Simulation summary

Task: estimate the PBEsol result for Nb₂C (P-3m1) (-1.2% [0001] uniaxial strain).
Answer: min. optical phonon freq. at Γ (imag. as negative) 156.7 cm⁻¹